Calculations on hexagonal InNY2 (P6_3/mmc) with r2SCAN yield an imaginary part of the interband dielectric function at 0.5 eV of 23, an imaginary part of the interband dielectric function at 0.75 eV of 22, an imaginary part of the interband dielectric function at 1 eV of 17, an imaginary part of the interband dielectric function at 1.25 eV of 11, an imaginary part of the interband dielectric function at 1.5 eV of 12 and an imaginary part of the interband dielectric function at 2 eV of 12.
Calculations on AuRh2Se4 (Fd-3m) with r2SCAN yield an imaginary part of the interband dielectric function at 0.5 eV of 34, an imaginary part of the interband dielectric function at 0.75 eV of 10, an imaginary part of the interband dielectric function at 1 eV of 7.6, an imaginary part of the interband dielectric function at 1.25 eV of 12, an imaginary part of the interband dielectric function at 1.5 eV of 18 and an imaginary part of the interband dielectric function at 2 eV of 14.